Q: What does DFT-r2SCAN give for PbSnSeTe [P4/mmm] (+3% uniaxial strain along [100], other dimensions held)?
A: The elastic strain energy is 6.940 meV per atom and the longitudinal stress in uniaxial tension (+) or compression (−) is 2.366 GPa.

Q: What does PBE+D3 give for MgO (at a pressure of 1.5 GPa)?
A: The electron effective mass m* is 0.35 m0.

Q: What does DFT-PBE give for SnBi [I-4m2] (under biaxial strain of +3.6% in the (100) plane, other dimensions fixed)?
A: The DOS within ~0.2 eV of E_F is 0.612 states/eV per atom, the mean Fermi velocity ⟨v_F⟩ is 9.793 10⁵ m/s, the elastic strain energy is 23.99 meV per atom and the avg. in-plane stress (+ = tension) is 2.927 GPa.

Q: What does DFT-PBE give for Si5GeN8 [Pm] (biaxially strained by -0.75% in the (001) plane)?
A: The distance from Si to its farthest first-shell neighbor is 1.764 Å and the lattice strain Δd/d_0 of the (001) planes is 0.537 %.

Task: estimate the DFT (LDA) result for Mg4ReGa [F-43m].
Answer: DOS within ~0.2 eV of E_F 0.949 states/eV per atom

Task: estimate the DFT-r2SCAN result for GeIn3SbS7 [P3m1] (remark: doubtful: it includes the strain energy of another functional's geometry).
Answer: heat of formation -0.53 eV/atom

Task: estimate the SevenNet-l3i5 (machine-learned potential) result for La2FeAlO6 [Fm-3m] (remark: without LO-TO splitting).
Answer: highest Γ-point phonon frequency 684 1/cm

Task: estimate the DFT-PBEsol result for HfZrO4 [I-4m2].
Answer: lowest Γ-point phonon frequency excluding acoustic modes (imaginary reported as negative) 126.4 1/cm and direction-averaged optical dielectric constant 4.308